Calculated properties

HSE06-D3(BJ)//r²SCAN+rVV10 gives the etch step H2O2(g) → H2O (near the surface, with no covalent bond to it) + O (on the site's neighbour Si and a further Si), with the surface's Si-Si parted (the first reaction of H2O2 near the Si-Si back bond of (*Si)2(*SiH)SiH; biaxially strained by -2%) on Si(100)-(2×1), with one H on each dimer atom (1.14 nm² cell) (remark: r2SCAN+rVV10 missed its lab check on barriers; another bond may react more easily) an activation barrier (from the adsorbed state) of 1.21 eV, a transition-state energy (relative to the separated reactants) of 0.97 eV and an overall barrier (largest rise from any state to a later one) of 1.21 eV.

ωB97M-V/SMD//B3LYP-D4 with 12 explicit outer waters plus a DLPNO-CCSD(T) correction found without them predicts that the aqueous complexation reaction [TiO(C₂H₄NO₂)(OH)₃(H₂O)]²⁻ + C₂H₅NO₂ = [TiO(C₂H₄NO₂)₂(OH)₂]²⁻ + 2 H₂O (ligand, in any protonation state: glycinate) (remark: not checked against measurements, and ωB97M-V/SMD's mean absolute error on binding constants is 2.5 log units) has a log10 of the equilibrium constant at 25 °C of 6.4.

HSE06 at r²SCAN's lattice gives F on O's site next to interstitial H in wurtzite BeO [P63mc] (charge -2, Cs symmetry, local vibrational mode: the 3rd highest of 3) a harmonic wavenumber (104-site cell, one k-point) of 1626 cm-1.

TASK on r²SCAN geometries predicts that 4H-SiC (P63mc) with Tl on 1.56% of the C sites (7.6×10²⁰ cm⁻³) (periodic array of neutral dopants, site beside 4 Si (hexagonal), at the undoped r2SCAN lattice, site symmetry 3m, no spin-orbit coupling) (remark: not checked against measurements; another form is close in energy, and other methods may prefer it) has a share of the conduction band edge on Tl of 2.9 % and a spin splitting of the conduction band edge (minority minus majority) of 0.014 eV.